Simulation summary

compound	case	theory	remark	lower limit of log10 of the uptake rate on H-terminated Ge over that on Al2O3 (400 °C)	lower limit of log10 of the uptake rate on H-terminated Ge over that on Al2O3 (500 °C)	lower limit of log10 of the uptake rate on H-terminated Ge over that on Al2O3 (600 °C)	upper limit of log10 of the uptake rate on H-terminated Ge over that on Al2O3 (400 °C)	upper limit of log10 of the uptake rate on H-terminated Ge over that on Al2O3 (500 °C)	upper limit of log10 of the uptake rate on H-terminated Ge over that on Al2O3 (600 °C)
Ge(100)-(2×1), with one H on each dimer atom versus amorphous Al2O3 with 7.2 OH per nm²	initial uptake of SiH2Cl2 with no inhibitor, precursor at 10 Pa	transition-state theory on HSE06-D3(BJ)//r2SCAN+rVV10 (no better than guessing on published processes)	r2SCAN+rVV10 missed its lab check on sticking probabilities; first steps on ideal surfaces, not a film's selectivity; one patch of a glass that a learned potential made; the limits are for a further step that takes 1 s or no time; the slab has a lower form; this approach missed its lab check on selectivity; uptake on Al2O3 may be too high	-13.1	-11.7	-10.6	-10.9	-9.8	-8.9